Task: estimate the r2SCAN+rVV10 result for Sc2S3 (P-3m1).
Answer: volume 21.5 Å³/atom

Q: What does MACE-MPA-0 (machine-learned potential) give for GaZn2Ir4Mg (P4/mmm)?
A: The volume is 14.2 Å³/atom.